First-principles data

Q: What does Eliashberg theory (on r²SCAN's linear response, with PBEsol's spin-orbit correction) give for CdNi2Lu (Fm-3m) (spin-orbit: if heavy)?
A: The clean-limit coherence length (r2SCAN, with any SOC correction) is 4299 nm and the λ⟨ω²⟩ is 61 meV².

Q: What does Eliashberg theory (on r²SCAN's linear response, with PBEsol's spin-orbit correction) give for IrGe (Pnma)?
A: The clean-limit coherence length (r2SCAN, with any SOC correction) is 82 nm, the r2SCAN λ⟨ω²⟩ with spin-orbit correction where applied is 170 meV² and the logarithmic moment ω_log of the Eliashberg spectral function at the r2SCAN level, after any spin-orbit correction is 10.2 meV.

Q: What does Eliashberg theory (on r²SCAN's linear response, with PBEsol's spin-orbit correction) give for BiIn2Se4 (Imma)?
A: The clean-limit coherence length (r2SCAN, with any SOC correction) is 60 nm, the r2SCAN λ⟨ω²⟩ with spin-orbit correction where applied is 111 meV² and the logarithmic moment ω_log of the Eliashberg spectral function at the r2SCAN level, after any spin-orbit correction is 6.7 meV.

Task: estimate the Eliashberg theory (on r²SCAN's linear response, with PBEsol's spin-orbit correction) result for CdSiTe3 (P-31m) (spin-orbit: if heavy).
Answer: clean-limit coherence length (r2SCAN, with any SOC correction) 495 nm and r2SCAN λ⟨ω²⟩ with spin-orbit correction where applied 101 meV²

Task: estimate the Eliashberg theory (on r²SCAN's linear response, with PBEsol's spin-orbit correction) result for Ge2Te3 (P-3m1) (spin-orbit: if heavy).
Answer: clean-limit coherence length (r2SCAN, with any SOC correction) 163 nm, spread of the SC gap Δ(k) over the FS (r2SCAN, incl. any SOC correction) 21 % and r2SCAN λ⟨ω²⟩ with spin-orbit correction where applied 76 meV²

Task: estimate the Eliashberg theory (on r²SCAN's linear response, with PBEsol's spin-orbit correction) result for Zr3HfN4 (Pm-3m) (spin-orbit: if heavy).
Answer: clean-limit coherence length (r2SCAN, with any SOC correction) 57 nm, spread of the SC gap Δ(k) over the FS (r2SCAN, incl. any SOC correction) 46 % and r2SCAN λ⟨ω²⟩ with spin-orbit correction where applied 1208 meV²

Task: estimate the Eliashberg theory (on r²SCAN's linear response, with PBEsol's spin-orbit correction) result for ThSn4 (P4/mmm) (spin-orbit: if heavy).
Answer: clean-limit coherence length (r2SCAN, with any SOC correction) 102 nm, spread of the SC gap Δ(k) over the FS (r2SCAN, incl. any SOC correction) 41 % and λ⟨ω²⟩ 78 meV²

Q: What does Eliashberg theory (on r²SCAN's linear response, with PBEsol's spin-orbit correction) give for Bi5PbBa4 (C2/m) (spin-orbit: if heavy)?
A: The clean-limit coherence length (r2SCAN, with any SOC correction) is 52 nm, the spread of the SC gap Δ(k) over the FS (r2SCAN, incl. any SOC correction) is 50 % and the r2SCAN λ⟨ω²⟩ with spin-orbit correction where applied is 42 meV².

Q: What does Eliashberg theory (on r²SCAN's linear response, with PBEsol's spin-orbit correction) give for PtLi2Ge2 (R-3m) (spin-orbit: if heavy)?
A: The clean-limit coherence length (r2SCAN, with any SOC correction) is 1629 nm and the r2SCAN λ⟨ω²⟩ with spin-orbit correction where applied is 141 meV².

Q: What does Eliashberg theory (on r²SCAN's linear response, with PBEsol's spin-orbit correction) give for Hg3Zr (Pm-3m) (spin-orbit: if heavy)?
A: The clean-limit coherence length (r2SCAN, with any SOC correction) is 218 nm and the r2SCAN λ⟨ω²⟩ with spin-orbit correction where applied is 59 meV².

Task: estimate the Eliashberg theory (on r²SCAN's linear response, with PBEsol's spin-orbit correction) result for V2PtSe6 (C2/m) (spin-orbit: if heavy).
Answer: clean-limit coherence length (r2SCAN, with any SOC correction) 1250 nm and r2SCAN λ⟨ω²⟩ with spin-orbit correction where applied 132 meV²

Q: What does Eliashberg theory (on r²SCAN's linear response, with PBEsol's spin-orbit correction) give for GeAsTe3 (R3m) (spin-orbit: if heavy)?
A: The clean-limit coherence length (r2SCAN, with any SOC correction) is 115 nm, the spread of the SC gap Δ(k) over the FS (r2SCAN, incl. any SOC correction) is 35 % and the r2SCAN λ⟨ω²⟩ with spin-orbit correction where applied is 71 meV².